DFT results

1. Zn₂GeO₄ [I4̄2m, No. 121], keeping the Zn₂SiO₄ lattice: r2SCAN0 calculated direct band gap 5.188 eV [measured: unstrained Zn2GeO4 (R-3): band gap = 4.9 eV (300 K)]
2. Ga₂InScN₄ [I4̄, No. 82]: evGW0@r2SCAN calculated band gap 3.04 eV
3. NiHf₆Ge₂ [P6̄2m, No. 189], under uniaxial strain of +0.5% in the [0001] direction: GGA-PBEsol (remark: without LO-TO splitting) highest-frequency Γ mode without LO–TO splitting 223 cm^-1
4. Al₃In₂As₅ [R3m, No. 160]: GGA-PBEsol aggregate shear-wave velocity V_S 2.703 km s⁻¹, elastic Debye temperature θ_D 307.2 K
5. Al₈P₅Sb₃ [Pm, No. 6], (010) plane strained biaxially by +2.25%, remaining dimensions unchanged: r²SCAN calculated direct band gap 0.848 eV
6. InZr₂ [I4/mmm, No. 139]: r²SCAN lowest zone-center optical phonon frequency (negative if imaginary) 105.2 cm^-1, phonon-limited in-plane resistivity ρ_ab at 300 K 35.32 μΩ·cm, e-ph resistivity at 300 K (I ∥ c) 45.40 μΩ·cm, electron-phonon interaction constant lambda 0.687, electronic mean free path at T = 300 K 3.336 nm
7. RhO2 [R-3m]: HISS calculated band gap 0.00 eV
8. Ta₂Ba₂O₇ [C2/m, No. 12]: HSE06 calculated direct band gap 6.057 eV